Computed values

| crystal | space group | theory | remark | formation energy per atom [eV atom⁻¹] |
|---|---|---|---|---|
| YScS3 | R3c, no. 161 | PET-OMat-S (machine-learned potential) | - | -1.98 |
| BaAu2SiSe4 | I222 | PET-OMat-S (machine-learned potential) | - | -0.75 |
| Ga4InN4Sb | Cm, no. 8 | r²SCAN | - | -0.18 |
| Si2GeSn | Cm, no. 8 | HSE | - | 0.39 |
| CrAs2 | P-6m2 | RPA@r2SCAN | - | -0.09 |
| AlInS2Se | Cc | DFT-LDA | doubtful: it includes the strain energy of another functional's geometry | -0.79 |
| CoWP | P-62m, no. 189 | MACE-MPA-0 (machine-learned potential) | - | -0.45 |
| Cd5S3Te2 | I-4m2, no. 119 | GGA-PBEsol | - | -0.51 |